DFT results

At the DFT (r2SCAN) level, NaCo(CO3)2 [P-31c] shows a ΔH_f of -1.54 eV/atom.
At the DFT (PBEsol) level, NaMo2S4 [R-3m] (wavelength: 633, thickness: 10) shows a b* of -5, a CIELAB chroma C*_ab of 5, a solar absorptance of a flat surface of 54 %, a visible light transmittance of a film 10 nm thick of 54 %, a photon-energy span of the hyperbolic band of 0.00 eV and a ΔR between polarizations at 633 nm of 12 points.
At the r2SCAN+rVV10 level, SiB3N3H4 [P21/c] shows a magnetic moment of 0.00 Bohr magnetons per atom.
According to hybrid DFT (HSE06), BaAl2F8 [C2/m] has a computed VBM–CBM gap of 9.61 eV.
According to DFT (r2SCAN), K3(CO3)F [R-3c] has an optical permittivity ε_opt of 2.20, a lowest Γ-point optical vibrational wavenumber of 75 cm^-1 and a frequency of the highest optical mode at the Γ point (LO–TO splitting included) of 1459 cm^-1.
At the hybrid DFT (HSE06) level, zircon-type YAsO4 shows a magnetic moment of 0.00 Bohr magnetons per atom.
At the r2SCAN+rVV10 level, Hg4TaCl6 [Pm] (wavelength: 633, thickness: 10) shows a smallest eigenvalue of the plasma frequency tensor of 0.06 eV, an intermediate principal plasma energy normalized to the largest of 0.54, an energy width ΔE of the transparent range above the lowest plasmon resonance of 0.00 eV, an optical reflectivity at a wavelength of 633 nm of 41 %, a localised surface plasmon Q factor (−ε_1/ε_2) for 633 nm light of 0.00 and a lightness index L* of 63.
According to DFT (r2SCAN), MgRu2Al2 [I4/mmm] has a theoretical density of 6.47 g cm⁻³, a cohesive energy of the solid of 4.75 eV/atom and a DOS(E_F) of 0.493 per eV per atom.
According to DFT (PBEsol), RbRhAs [P4/nmm] has a lowest principal resistivity ρ_min at 300 K (phonon scattering only) of 26.73 μΩ·cm, a ρ_max/ρ_min over crystal directions of 4.78, an electron-phonon resistivity at 77 K in the Ziman approximation of 6.39 μΩ·cm, a relative temperature coefficient of the electron-phonon resistivity, d(ln ρ)/dT, at 300 K of 0.356 % per K, a Drude relaxation time at 300 K of 15.9 fs and a ħω_p (PBEsol) of 2.91 eV.
At the crystal optics for second-harmonic generation (r2SCAN's bands, shifted to HSE06's gap) level, Cd2B5O9At·H2O [P1] (wavelength: 1064) shows a walk-off angle ρ for the best phase-matched direction at 1064 nm of 2.2 degrees, a birefringence at 1064 nm of 0.079 and a shortest phase-matched second-harmonic wavelength of 369 nm.
At the DFT (r2SCAN) level, Na2S2O8 [P-1] shows a theoretical density of 2.58 g cm⁻³, a signed distance to the hull of all other phases (positive above) of 74 meV/atom and a cohesive energy of the solid of 4.10 eV/atom. In experiments on it, the density is 2.4 g/cm³ (298 K).
According to r2SCAN+U, LiMn2FeO6 [R3] has a computed VBM–CBM gap of 2.12 eV.